{"formula": "Zr8N8Cl6IBr", "case": "sheet", "xc": "r2SCAN", "conduction-band effective mass [m_0]": 0.35}
{"formula": "SnSb2Se2Te2", "sg": "R3m", "xc": "rev-vdW-DF2", "unit-cell edge length a [angstrom]": 4.231, "c-axis length [angstrom]": 40.69, "ρ [g/cm^3]": 6.123, "average nearest-neighbor distance [angstrom]": 2.948, "mean interlayer spacing ⟨d⟩ [angstrom]": 13.56}